Computed values

* non-crystalline In-Zn oxide of metal composition In:Zn = 1:1, O atom (bonded to 3 In; 2.10 Å from the defect) at an O vacancy (charge +2; the missing O was bonded to 3 In and 1 Zn; nearest metals In at 2.1 Å, Zn at 2.5 Å, In at 2.6 Å, In at 2.6 Å and In at 3.5 Å): HSE06 on r2SCAN geometries (remark: such values missed their lab check; a learned potential made the glass; includes a lasting rearrangement of the glass) ¹⁷O quadrupolar coupling constant C_Q 5.08 MHz
* zinc-blende AlAs (F$\bar{4}$3m), Zn interstitial defect (Zn$_{\mathrm{i}}$): r2SCAN with HSE06 band edges (remark: a lower state may be missing) (2+/0) CTL above the VBM 1.26 eV, (2+/0) CTL below the CBM 0.83 eV
* gas-phase reaction Ge(dmap)2 + H2O → Ge(OH)(dmap) + Hdmap, dmap: 1-dimethylamino-2-propoxo: transition-state theory on CCSD(T)//PBE0-D3(BJ) (remark: not checked against measurements; the barrier from the reactants' complex may be much higher) lg(k′/s⁻¹) at 200 °C and 100 Pa coreactant partial pressure, pseudo-first-order -4.9, lg(k′/s⁻¹) at 300 °C and 100 Pa coreactant partial pressure, pseudo-first-order -3.7, lg(k′/s⁻¹) at 400 °C and 100 Pa coreactant partial pressure, pseudo-first-order -2.8
* amorphous InGaZnO$_{4}$ generated with a cooling rate of 270 K/ps, Ga atom (neighbours O at 1.86, 1.91, 1.96 and 2.01 Å; H at 1.71 Å; nearest metal Ga at 3.01 Å; 1.71 Å from the defect) at an O vacancy holding one H (charge +1; as H on metal; the missing O was bonded to 2 In and 2 Ga; nearest metals Ga at 1.8 Å, In at 2.1 Å, Ga at 2.3 Å, In at 2.5 Å and In at 3.6 Å): HSE06 ΔSCF on r2SCAN geometries (remark: not checked against measurements; a learned potential made the glass; without the cell's charged background, about 0.2 eV higher per unit of positive charge) Ga 2p chemical shift in binding energy, referenced to the average of all Ga sites in the defect-free film 0.34 eV
* amorphous In-Zn oxide (In:Zn = 1:3), O vacancy (charge +1; the missing O was bonded to 2 In and 2 Zn; nearest metals In at 2.0 Å, Zn at 2.4 Å, In at 2.5 Å, Zn at 2.7 Å and Zn at 2.8 Å): DFT-r2SCAN (remark: not checked against measurements; a learned potential made the glass; it may ionize in a larger cell; this form is never the stable one in HSE06) second-moment width √M$_{2}$ of the full In, Ga and H ESR hyperfine envelope 204.2 mT, standard deviation of the full EPR spectrum due to In, Ga and H hyperfine splittings excluding the largest-contributing nucleus 28.0 mT, spin-density participation ratio normalised to a cell of about 150 atoms 0.089
* hexagonal GaN (P6$_{3}$mc), IDB*-type inversion domain boundary on the (10$\bar{1}$0) plane, p-type, carrier concentration 10×10²⁰ cm⁻³: DFT-r2SCAN excess volume per unit fault area, ΔV/A 0.047 Å
* splitting of chemisorbed CH$_{3}$CHCHC into adsorbed CH$_{2}$CHCHC and a hydrogen adatom on Al-terminated Al$_{3}$Ti(110): RPBE//rev-vdW-DF2 (remark: not checked against measurements) reaction energy with each species adsorbed separately 0.50 eV
* isolated system of one neutral rubidium atom and one neutral lead atom, energies in the center-of-mass system, classical scattering by the repulsive branch of the lowest state identified: scalar-relativistic LDA (remark: not checked against measurements) MTCS at 100 eV 5.67 Å², MTCS at 300 eV 3.56 Å², MTCS at 1000 eV 2.01 Å², MTCS at 3000 eV 1.10 Å²
* Ir(CH2CHCH2)2(CH2CHCH) adsorbed on Al/Ir-terminated IrAl(110): RPBE//rev-vdW-DF2 (remark: the same calculation in rev-vdW-DF2 missed its lab check) formation energy relative to Ir(s), CH$_{4}$(g) and H$_{2}$(g) 11.22 eV
* Hf-N bond breaking by aqueous HCl etchant on surface-oxidized Hf nitride (surface cluster model Hf(OH)$_{3}$-NH$_{2}$), 3 additional explicit water molecules, 1 M preassociated etchant, incoming ligand binds to the metal first: r2SCAN-D4/SMD//B3LYP-D4 (remark: this method missed its lab check; the change with temperature is unreliable; the metal has fewer neighbors than in many solids, so may react far more easily than its film; the metal may hold too few waters; ωB97M-V's barriers on metals are below measured ones) per-bond log10 TST rate (rate in s⁻¹) for 1 M preassociated etchant at T = 80 °C 3.9
* surface reaction N$_{2}$H$_{4}$* → NH$_{2}$NH* + H* over Rh(111) in the presence of 1.3 adsorbed acac groups per nm², 1.57 nm² cell, acac: acetylacetonate: rev-vdW-DF2 (remark: this method missed its lab check on clean surfaces' barriers; any barrier to entering the layer is left out) apparent activation barrier, referenced to the gas-phase reactant -0.84 eV
* H-H bond scission in adsorbed H$_{2}$ to give 2 H* on Mo(321) precovered by 10.8 O nm⁻², cell cross-section 1.11 nm^2: RPBE//rev-vdW-DF2 transition-state energy relative to the separately adsorbed products 1.20 eV, apparent activation barrier, referenced to the gas-phase reactant 0.06 eV, change in apparent activation energy relative to the clean surface, both measured from the gas phase 0.31 eV